Simulation summary

amorphous Co$_{0.83}$B$_{0.17}$ was studied in DFT-r2SCAN (remark: a learned potential made the glass), where its ρ equals 8.483 g cm⁻³, its mean coordination number equals 12.2, its average nearest-neighbor bond length equals 2.418 Å and its formation energy equals 0.0514 eV/atom. amorphous Ga50In31W19 oxide was studied in r2SCAN+rVV10 (remark: a learned potential made the glass), where its ρ equals 6.070 g cm⁻³, its elastic modulus (E) equals 85.0 GPa, its mean number of nearest neighbours around a cation equals 4.96, its average nearest-neighbor bond length equals 1.965 Å and its formation energy equals -2.00 eV/atom. amorphous In$_{0.71}$Si$_{0.29}$O$_{1.65}$ was studied in r2SCAN+rVV10 (remark: a learned potential made the glass), where its ρ equals 5.512 g cm⁻³, its elastic modulus (E) equals 91.9 GPa, its mean number of nearest neighbours around a cation equals 5.10, its average nearest-neighbor bond length equals 2.034 Å and its formation energy equals -2.16 eV/atom. amorphous silicon aluminum oxynitride (Al/(Si+Al) = 0.17, N/(N+O) = 0.46) was studied in r2SCAN+rVV10 (remark: a learned potential made the glass), where its ρ equals 2.727 g cm⁻³, its elastic modulus (E) equals 159 GPa, its mean number of nearest neighbours around a cation equals 4.04, its average nearest-neighbor bond length equals 1.709 Å and its formation energy equals -2.02 eV/atom.